ordered GaAs₀.₂₅Sb₀.₇₅ (I4̄2m, No. 121) by LMBJ → calculated band gap 0.83 eV [lab value: GaAs0.25Sb0.75 (alloy, F-43m): band gap = 0.68 eV (polycrystal, 300 K, optical)]